Crystal  Symmetry  Theory  Result
Ag4InGa4  No. 137  r²SCAN  mean Bader charge (Ag) -0.22 e; mean Bader charge (In) 0.44 e; mean Bader charge (Ga) 0.11 e
Rb2ZnSnF6  No. 225  r²SCAN  distance to the next valence band 2.47 eV
Y3Zn3Ga2  No. 63  r²SCAN  nearest neighbours (Zn–Ga) 2.55 Å; nearest neighbours (Y–Zn) 3.02 Å
CaCdSnO4  Imma  r²SCAN shifted to the HSE06 gap  refractive index at 589 nm (along a) 1.93; refractive index at 589 nm (along b) 1.90; refractive index at 589 nm (along c) 1.93
C7H7NO3  No. 2  r²SCAN+rVV10  field gradient Vzz (N) -2.82 ×10²¹ V/m²; field gradient's asymmetry (N) 0.13; quadrupole coupling size (N) 1.39 MHz; highest NQR line (N) 1.09 MHz
CsHg2F8  No. 71  r²SCAN  mean Bader basin volume (Cs) 36.5 Å³; mean Bader basin volume (Hg) 16.0 Å³; mean Bader basin volume (F) 15.5 Å³
Cs2UO2(P2O7)  No. 59  r²SCAN shifted to the HSE06 gap  refractive index at long wavelengths 1.64; electronic permittivity 2.71; refractive index at 589 nm 1.66; birefringence at long wavelengths 0.064; birefringence at 589 nm 0.059; Abbe number 48
Pb2IrF8  No. 12  r²SCAN  mean Bader basin volume (Pb) 21.1 Å³; mean Bader basin volume (Ir) 12.3 Å³; mean Bader basin volume (F) 15.3 Å³